α-tin monosulfide in Pnma, No. 62, +0.5% strain applied along the [001] axis by rev-vdW-DF2 => electron effective mass 0.20 m0 [experimental value: unstrained SnS (Pnma): electron mass = 0.45 m_e (density-of-states, approximate)]
monoclinic HfTi3O8 in Cm, No. 8, ε_biax = +2.4% in the (010) plane by r²SCAN+rVV10 (remark: doubtful) => electron effective mass 2.53 m0
trigonal Cu2InScO4 in P-31m, No. 162, -1.5% strain applied along the [0001] axis by DFT-PBE => electron effective mass 0.64 m0
monoclinic AlInGa4N6 in Cm, No. 8, under +0.75% shear between [100] and [010] by DFT-PBE => electron effective mass 0.16 m0
Mo4S5SeTe2 in Cm by PBE+rVV10L => electron effective mass 0.68 m0
monoclinic SnSi3O8 in C2/m, No. 12, under +3% shear between [100] and [010] by DFT (LDA) => electron effective mass 0.35 m0
2H-tungsten disulfide in P63/mmc, No. 194, [11-20] axis strained by -2.25%, remaining dimensions unchanged by rVV10 (remark: doubtful) => electron effective mass 0.52 m0
Zr3GeO8 in I-42m by DFT-PBE (remark: doubtful) => electron effective mass 1.13 m0
cotunnite (lead chloride), ε_biax = +4.5% in the (001) plane by DFT-PBEsol (remark: doubtful) => electron effective mass 1.00 m0
tetragonal ZnSn3O4 in P4mm, No. 99 by DFT-r2SCAN (remark: doubtful) => electron effective mass 0.52 m0
PbSe, sheet by DFT-r2SCAN => electron effective mass 0.14 m0
monoclinic CSi2O6 in C2, No. 5 by PBEsol+D3(BJ) => electron effective mass 0.53 m0
orthorhombic KBiSn2O6 in Amm2, No. 38, [010] axis strained by +2%, remaining dimensions unchanged by DFT (LDA) => electron effective mass 0.32 m0
chalcopyrite NaPN2 in I-42d, -2.4% biaxial strain in the (001) plane, other dimensions held by GLLB-SC => electron effective mass 0.81 m0
orthorhombic Ba3B2As4 in P212121, No. 19, (010) biaxial strain, ε_∥ = +2%, ε_⊥ = 0 by DFT-PBEsol (remark: doubtful) => electron effective mass 0.80 m0
Ba2SnTiO6 in Amm2, +0.5% uniaxial strain along [001] by DFT-PBEsol => electron effective mass 0.43 m0